First-principles data

According to DFT (r2SCAN), a (001)-oriented surface of CaMgAuAl (C2/m) (7.6 Å film) has a mean distance to the closest neighbouring atom of 2.715 angstrom, a geometric slab thickness excluding atomic radii of 6.500 angstrom and a shortest nearest-neighbor distance of 2.579 angstrom.

According to r2SCAN+D3(BJ), a neutral Te-on-S antisite (next to 3 Hf) in HfSnS2Te2 (P3m1) (24-atom cell) has an average outward displacement of the defect's nearest neighbors of 0.096 angstrom and a maximum host-atom displacement Δr_max of 0.116 angstrom.

At the OFR2 level, SrLa4 (I4/mmm) shows a mean density of states in a window of roughly ±0.2 eV centred on EF of 1.537 states/eV per atom.

At the hybrid DFT (HSE06) level, the point defect Cd(Ga) in Sc3RuGa2Al3 (P31m) (1 in 6) shows a mean density of states in a window of roughly ±0.4 eV centred on EF of 0.438 states/eV per atom.

At the DFT (r2SCAN) level, the point defect Zn(Al) in TaFe2Al (P4/mmm) (1 in 8) shows a substitution energy of 1.49 eV.

At the r2SCAN+D3(BJ) level, a neutral Sn-on-S antisite in SnGeSSe3 (C2/m) (24-atom cell) shows an average outward displacement of the defect's nearest neighbors of 0.080 angstrom and a maximum host-atom displacement Δr_max of 0.430 angstrom.

At the DFT (LDA) level, a (110) film of Mg3Ir2Ag (about 11 Å thick (on the ordered crystal's own axes), with Au for the outermost Ag) shows a mean density of states in a window of roughly ±0.2 eV centred on EF of 0.486 states/eV per atom.

According to DFT (r2SCAN), MgZnCd3STe4 (Cc) has a mean shortest distance from Mg to any other atom of 2.449 angstrom and a mean shortest distance from Zn to any other atom of 2.359 angstrom.

At the DFT (LDA) level, KInIBr2 (P1) (remark: doubtful: it includes the strain energy of another functional's geometry) shows an enthalpy of mixing ΔH_mix from the R3 end members KInI3 and KInBr3 of 3.429 meV atom⁻¹.

At the MS-PBEl level, CrFePd2Pt4 (P4/mmm) shows a mean density of states in a window of roughly ±0.4 eV centred on EF of 0.936 states/eV per atom, a degree of spin polarisation around EF of 18.16 % and a maximum local spin moment of 3.497 Bohr magnetons.

At the r2SCAN+rVV10 level, the neutral point defect V(Si) in SnGe6Si (Cm) (32-atom cell, from the pure elements) shows a defect formation enthalpy ΔHf of 1.65 eV.

According to HSEsol, KBr2 (C2/m) has a calculated electronic band gap of 3.29 eV.

According to r2SCAN+SOC, the neutral point defect Pt(Rh) in RhPt2B (Pmmn) (32-atom cell) has a mean density of states in a window of roughly ±0.4 eV centred on EF of 0.614 states/eV per atom.

According to DFT (r2SCAN), a (100)-oriented surface of MnPt2Cu6 (C2/m) (21.0 Å film) (remark: not the ground state) has a mean density of states in a window of roughly ±0.2 eV centred on EF of 0.342 states/eV per atom, a degree of spin polarisation around EF of -4.74 % and a maximum local spin moment of 3.989 Bohr magnetons.

According to DFT-PBEsol, the neutral point defect V(In) (next to 4 As) in In2Al4As3Sb3 (P3m1) (48-atom cell) (remark: doubtful: the moment doesn't fit the electron count, so bands are partly filled on this k-mesh) has a net μ_spin per cell of 1.222 Bohr magnetons and a maximum local spin moment of 0.285 Bohr magnetons.

When bulk InN (P63mc) is measured, the band gap is 0.7 eV (300 K, direct). At the hybrid DFT (HSE06) level, a (10-10)-oriented surface of wurtzite indium nitride (6.1 Å film) shows a calculated minimum vertical band gap of 1.340 eV.

According to PET-OMAD-S (machine-learned potential), a (001)-oriented surface of Ba8AuIn2 (C2/m) (7.6 Å film) has a γ_surf of 0.35 J/m^2.

According to DFT-PBEsol, Al substituting for Ga in V2GaC (P63/mmc) (1 in 8) has a substitution energy of 0.10 eV.

At the DFT-PBEsol level, a (10-10)-oriented surface of thorium nitride fluoride (R-3m) (4.6 Å film) shows an E_vac − E_VBM of 3.75 eV.

According to hybrid DFT (HSE06), the (11-20) surface of Y4ZnC2Bi (P-6m2) (7.2 Å film) has a calculated electronic band gap of 0.00 eV.

According to DFT-PBEsol, Cr4ZnC2P (P-6m2) has a cell parameter a of 2.860 angstrom, a c lattice constant of 11.77 angstrom, a mass density of 6.535 g cm⁻³, a mean distance to the closest neighbouring atom of 2.086 angstrom and a shortest nearest-neighbor distance of 1.915 angstrom.

According to TM, Sr2Ir3PtGa4 (P-4m2) has a mean density of states in a window of roughly ±0.4 eV centred on EF of 0.376 states/eV per atom.

At the r2SCAN+rVV10 level, the point defect Ag(Mn) in MgMnHfSe4 (Imma) (1 in 4) (remark: doubtful: the moment doesn't fit the electron count, so bands are partly filled on this k-mesh) shows a net μ_spin per cell of 5.179 Bohr magnetons and a maximum local spin moment of 4.476 Bohr magnetons.

At the BEEF-vdW level, a (100)-oriented surface of ScBiS3 (P21/m) (6.1 Å film) shows an electron affinity χ of 4.55 eV.